Calculated properties

When VRuFePt (Pmmm, no. 47) is calculated with MACE-MPA-0 (machine-learned potential), the volume is 13.5 A^3/atom. When CuPS3 (P42/mnm, no. 136) (pressure: 3 GPa) is calculated with LDA (remark: doubtful: the result may have an error that comes from the set-up or the analysis), the electron effective mass is 4.96 m_e. We ran AM05 on Ti3Ge (Pm-3n) and found that its volume is 15.5 A^3/atom. When CrFe4Ni3 (C2, no. 5) is calculated with r²SCAN (remark: doubtful), the net spin moment is 1.19 Bohr magnetons per atom. We ran GW (G0W0 from HSE06) on BaPb2Te3 (P-3m1) (+1% biaxial strain in the (0001) plane) and found that its computed minimum vertical band gap is 1.942 eV and its optical transition energy (median) is 3.582 eV. When Hf3Zr3PdSb2 (P-62m, no. 189) (under biaxial strain of +1.5% in the (0001) plane) is calculated with PET-OMAD-S (machine-learned potential), the volume is 21.2 A^3/atom. We ran r²SCAN on YFe2NiGa4 (R-3m, no. 166) and found that its ΔEf is -0.27 eV/atom. We ran HSE06 on GdCdAsO (P4/nmm, no. 129) (under biaxial strain of -0.8% in the (001) plane) and found that its net spin moment is 1.75 Bohr magnetons per atom. We ran BEEF-vdW on Fe3Pd (P2/m) and found that its ΔEf is 0.04 eV/atom. We ran PET-OMat-S (machine-learned potential) on MnCoBi3 (Cmmm) (remark: doubtful: it includes the strain energy of another functional's geometry) and found that its ΔEf is 0.10 eV/atom. We ran PBEsol on MgSc2SnN4 (Pmm2, no. 25) and found that its electron effective mass is 0.18 m_e. We ran r2SCAN-L on BaMoSe3 (Pm-3m) and found that its DOS within ~0.2 eV of EF is 0.757 states/eV per atom. We ran r²SCAN on AgNiIn2 (P3m1, no. 156) (pressure: 12 GPa) and found that its volume is 17.0 A^3/atom. We ran HSE06+D3 on zirconium trisulfide (ZrS3) (Cmcm, no. 63) and found that its distance from zirconium to the furthest atom in its first coordination sphere is 2.713 Å. We ran PBEsol on Mg2NiO3 (P-3m1) and found that its electron effective mass is 1.39 m_e. When ordered Sr0.5Ca0.5Bi3 (Amm2, no. 38) is calculated with rMS-RPBEl (remark: doubtful: it includes the strain energy of another functional's geometry), the ΔE relative to the P4/mmm configuration is -0.216 meV atom⁻¹.